Calculated properties

| Formula | Symmetry | System | Functional | Remark | Result | measured |
|---|---|---|---|---|---|---|
| Li2BeSiTe4 | Fmm2, orthorhombic | - | HSE12s | doubtful: it includes the strain energy of another functional's geometry | energy relative to the I-4 order 48.97 meV/atom | - |
| CF3I | Cmce, orthorhombic | at 0.5 GPa | rVV10 | - | volume 18.8 Å³/atom | - |
| C16H10ZnN4O2 | P-1, triclinic | - | HSE06+D3(BJ) | doubtful: the cell isn't fully relaxed | energy of formation -0.10 eV/atom | - |
| Ba3CdO4 | Amm2, orthorhombic | - | SevenNet-0 (machine-learned potential) | - | lowest optical phonon at the zone centre (negative if imaginary) -182.7 cm⁻¹ | - |
| C16H6N4O4 | P21, monoclinic | at 4.5 GPa | r2SCAN+D3(BJ) | - | lowest optical phonon at the zone centre (negative if imaginary) 44.47 cm⁻¹ | - |
| Nb3W5 | Im-3m, cubic | - | DFT (PBEsol) | without LO-TO splitting | top optical phonon 266 cm-1 | - |
| Be2Hf | P6/mmm, hexagonal | - | DFT (PBEsol) | - | density of states within about 0.2 eV of the Fermi level 0.544 states/eV per atom; mean Fermi velocity 4.857 10⁵ m/s | - |
| Au6In5Bi | R32, rhombohedral | +1.5% uniaxial strain along [1-100] | HSE06 hybrid DFT | - | volume 23.1 Å³/atom | - |
| LuRhH6 | R-3m, rhombohedral | - | HSE06 hybrid DFT | - | calculated smallest direct gap 2.908 eV | - |
| GaS | Pnnm | started as Pnnm | HSE06+BSE | - | refractive index at 589 nm with excitons 3.172 | GaS (P63/mmc): refractive index 2.715 (at 633 nm) |
| Ta2Ir5Co | Amm2 | -1% biaxial strain in the (001) plane | DFT-LDA | - | density of states within about 0.2 eV of the Fermi level 0.488 states/eV per atom | - |
| RuIrNi3Al5 | P4mm | +1% biaxial strain in the (001) plane | r2SCAN meta-GGA | doubtful | energy relative to the unstrained cell 1.729 meV/atom | - |